DFT results

Al8La3Mg3 in Immm was studied in r2SCAN meta-GGA, where its mean Bader effective charge Q_B of La equals 1.22 e, its mean Bader effective charge Q_B of Mg equals 1.12 e and its mean Bader effective charge Q_B of Al equals -0.88 e.